Q: What does r²SCAN give for LiCdPtSn (F-43m)?
A: The density of states within about 0.4 eV of the Fermi level is 0.248 states/eV per atom.

Task: estimate the LDA result for Pt3SSe5 (R3).
Answer: density of states within about 0.4 eV of the Fermi level 0.195 states/eV per atom

Task: estimate the r²SCAN+D3(BJ) result for MoTiSe2Te2 (P3m1).
Answer: density of states within about 0.4 eV of the Fermi level 0.309 states/eV per atom

Q: What does PBEsol give for Ag substituting for Cu (site 3 of 3) in eta2-AlCu (C2/m) (1 in 15)?
A: The density of states within about 0.4 eV of the Fermi level is 0.196 states/eV per atom.